trigonal F₆KPuSr [No. 163]; DFT (r2SCAN); formation energy: -3.79 eV per atom
monoclinic Cl₆MnRa₂ [No. 14]; r2SCAN+U+rVV10; Ra-projected mean phonon frequency: 64 1/cm; Mn-projected mean phonon frequency: 153 1/cm; Cl-projected mean phonon frequency: 152 1/cm